When a neutral O vacancy in MgCo2Al6O12 (space group I41/amd) (O-rich) is calculated with r2SCAN+U+rVV10, the E_f is 6.69 eV.